Simulation summary

a relaxation time of 10 fs in r²SCAN with spin-orbit coupling predicts that rhombohedral RbAcO₂ (R3̄m) (temperature: 300, doping: 20) has an n-type PF_max (300 K, τ = 10 fs) of 2.6 μW/(cm K²) and a maximum p-type power factor at 300 K (τ = 10 fs) of 16.5 μW/(cm K²).
a relaxation time of 10 fs in r²SCAN predicts that anti-ReO3 copper nitride (temperature: 300, doping: 20) has an n-type PF_max (300 K, τ = 10 fs) of 12.3 μW/(cm K²) and a maximum p-type power factor at 300 K (τ = 10 fs) of 15.1 μW/(cm K²).